Calculated properties

Crystal & Symmetry & Functional & Theoretical smallest direct gap [eV] \\
\hline
ordered Hf$_{0.5}$Zr$_{0.5}$O$_2$ & P2$_1$/c & HSE03 & 5.122 \\